We ran DFT-PBEsol on Co3Ni4Sn4 in P3m1 and found that its density is 9.513 g/cm³, its mean distance to the nearest neighbour is 2.477 Å, its lattice constant a is 4.184 Å, its lattice constant c is 10.20 Å and its mean distance from the Sn site to its first shell of neighbours is 2.645 Å.
We ran DFT-PBE on Hf3TiO8 in I-42m and found that its hole mass (harmonic mean over directions) is 1.613 m_e.